Calculated properties

1T-titanium(IV) selenide by LDA → DOS within ~0.2 eV of E$_F$ 0.328 states/eV per atom, mean magnitude of the group velocity on the Fermi surface 4.244 10⁵ m/s
PtSSe in P2$_1$/m, #11 by PBE+D3(BJ) (remark: doubtful) → DOS within ~0.2 eV of E$_F$ 0.150 states/eV per atom
Ag$_2$NiSn in P4/nmm, #129, -4.5% biaxial strain parallel to (001), zero out-of-plane strain by GGA-PBEsol → DOS within ~0.2 eV of E$_F$ 0.426 states/eV per atom, mean in-plane normal stress in the tension-positive convention -14.95 GPa
B1 hafnium(III) nitride by WC → DOS within ~0.2 eV of E$_F$ 0.311 states/eV per atom, mean magnitude of the group velocity on the Fermi surface 10.72 10⁵ m/s
Mo (molybdenum), +1.5% (001) biaxial strain by optB88-vdW → DOS within ~0.2 eV of E$_F$ 0.651 states/eV per atom, mean magnitude of the group velocity on the Fermi surface 7.773 10⁵ m/s
B2 CoGa, uniaxial strain ε = -1.6% along [111] by revPBE+SOC → DOS within ~0.2 eV of E$_F$ 0.599 states/eV per atom, mean magnitude of the group velocity on the Fermi surface 2.560 10⁵ m/s
WTiO$_4$ in Cmmm, #65, P = 8 GPa by r²SCAN → DOS within ~0.2 eV of E$_F$ 0.563 states/eV per atom
PbNbO3 in Pm-3m by GGA-PBE → DOS within ~0.2 eV of E$_F$ 0.380 states/eV per atom
Mo2RuCo in P4/mmm by optB86b-vdW → DOS within ~0.2 eV of E$_F$ 0.949 states/eV per atom, mean magnitude of the group velocity on the Fermi surface 4.531 10⁵ m/s
marcasite FeTe2 in Pnnm, +2% uniaxial strain along [010] by GGA-PBEsol → DOS within ~0.2 eV of E$_F$ 0.119 states/eV per atom, E$_{strained}$ − E$_{unstrained}$ 5.691 meV per atom, uniaxial tensile stress (negative in compression) 4.502 GPa
PbNiCo2O4 in P2/m by GGA-PBE → DOS within ~0.2 eV of E$_F$ 0.426 states/eV per atom
PtNiSi in F$\bar{4}$3m, #216 by r²SCAN → DOS within ~0.2 eV of E$_F$ 0.498 states/eV per atom, mean magnitude of the group velocity on the Fermi surface 5.768 10⁵ m/s
C15 TiCo$_2$ in Fd$\bar{3}$m, #227 by GGA-PBE → DOS within ~0.2 eV of E$_F$ 1.295 states/eV per atom
SnHg$_3$Se$_3$Te in P4mm, #99 by LDA → DOS within ~0.2 eV of E$_F$ 0.341 states/eV per atom
CrNiSe$_2$ in P$\bar{3}$m1, #164, P = 7.5 GPa by GGA-PBE → DOS within ~0.2 eV of E$_F$ 0.569 states/eV per atom, mean magnitude of the group velocity on the Fermi surface 3.382 10⁵ m/s, spin polarization around the Fermi energy 52.05 %, maximum atom-resolved spin moment 2.597 μ_B
Ge$_7$Si in R3, #146 by r²SCAN → DOS within ~0.2 eV of E$_F$ 0.112 states/eV per atom